Crystal; Space group; System; Functional; Theoretical min. direct gap [eV]
YScO3; R3c; -; PBEsol; 4.580
MoSeTe; P-3m1; -2.4% (0001) biaxial strain; LDA; 1.278
berlinite AlPO4; -; +2.25% [0001]/[11-20] shear strain; revPBE; 5.856
GaAlN2; Pmc21; -; HSE06@PBE; 4.360